DFT results

ScTi3Cu2 in P4mm; DFT (r2SCAN); magnetic moment per atom 0.00 μB per atom
NaCu₃O₂ in Ibam; hybrid DFT (HSE06); calculated bandgap energy 2.31 eV